BeZn3Se4 (P-43m, No. 215) / r2SCAN / band gap's slope at 300 K (by thermal expansion): -0.11 meV/K / band gap's zero point shift (by thermal expansion): -27 meV / band gap's shift at 300 K (by thermal expansion): -47 meV
GaScCu2O4 (P-3m1, No. 164) / r2SCAN+SOC (remark: The undoped crystal's own electrons and holes change the coefficient by 10 μV/K or more up to 10¹⁸ per cm³ at 900 K, and the second set's often at heavier doping and lower temperature too. Those values hang on the gap, and on giving electrons and holes the same relaxation time. r2SCAN usually makes a gap too narrow. HSE06 gives these bands a gap of 2.50 eV) / undoped carriers of each sign (900 K): 6.5e+16 per cm³
CeCsTe4 (P4/nbm, No. 125), 300 K / r2SCAN+rVV10 / cubic forces at classical thermal displacements percent of harmonic: 24 / four phonon percent of heat carrying phonons scattering: 7 / tunnelling percent of conductivity: 9
Be2BO3F (R-3c, No. 167), electrons / r2SCAN+SOC / Seebeck coefficient at 600 K (doping 1e+18 per cm³): -522 μV/K / Seebeck coefficient at 600 K (doping 1e+19 per cm³): -326 μV/K / Seebeck coefficient at 600 K (doping 1e+20 per cm³): -145 μV/K
Be4CdTe5 (I-4m2, No. 119), 600 K / r2SCAN+rVV10 / cubic forces at classical thermal displacements percent of harmonic: 25 / four phonon percent of heat carrying phonons scattering: 20 / tunnelling percent of conductivity: 3
LaCsS2 (R-3m, No. 166), electrons / HSE06+SOC / Seebeck coefficient at 900 K (doping 1e+18 per cm³): -670 μV/K / Seebeck coefficient at 900 K (doping 1e+19 per cm³): -472 μV/K / Seebeck coefficient at 900 K (doping 1e+20 per cm³): -277 μV/K / Seebeck coefficient at 900 K (doping 1e+21 per cm³): -110 μV/K
BeK2O2 (P2_1/c, No. 14), 300 K / r2SCAN / lattice thermal conductivity (a): 1.2 W/(m K) / lattice thermal conductivity (b): 0.89 W/(m K) / lattice thermal conductivity (c): 1.1 W/(m K)
ZnCdSe2 (Pmn2_1, No. 31) / r2SCAN+SOC / undoped Seebeck coefficient with scattering by density of states (900 K): -727 μV/K
Sn3Cu3S8 (R-3m, No. 166), Cu 2p core level, reference: copper, in space group 225 / r2SCAN / binding energy from the Fermi level: 931.80 eV / binding energy shift: -0.90 eV / initial state part of the shift: -0.81 eV / screening part of the shift: -0.10 eV
TaS4 (C2/c, No. 15), holes / r2SCAN+SOC (remark: The undoped crystal's own electrons and holes change the coefficient by 10 μV/K or more up to 10¹⁸ per cm³ at 600 K and up to 10¹⁹ at 900 K, and the second set's often at heavier doping and lower temperature too. Those values hang on the gap, and on giving electrons and holes the same relaxation time. r2SCAN usually makes a gap too narrow. HSE06 gives these bands a gap of 1.29 eV) / Seebeck coefficient at 300 K (doping 1e+18 per cm³): 612 μV/K / Seebeck coefficient at 300 K (doping 1e+19 per cm³): 414 μV/K / Seebeck coefficient at 300 K (doping 1e+20 per cm³): 220 μV/K / Seebeck coefficient at 300 K (doping 1e+21 per cm³): 62 μV/K
Ta3NaO8 (Ibam, No. 72) / r2SCAN / cohesive energy with spin-orbit coupling: 6.87 eV/atom
vacancy-ordered double perovskite rubidium hexabromostannate / r2SCAN+rVV10 (remark: has imaginary modes; without LO-TO splitting) / top optical phonon: 218 cm-1